Computed values

crystal  symmetry  theory  result
Cu2CrSiS4  I-42m  r2SCAN  E_form -0.6 eV per atom
Hf2Sc2N3  No. 12  r2SCAN  ρλ along the worst axis 32.0 ×10⁻¹⁶ Ω m²